ordered Hf<sub>0.5</sub>Ti<sub>0.5</sub>WMo in Imm2, #44
functional: TPSS
density of states within about 0.2 eV of the Fermi level: 0.483 states/eV per atom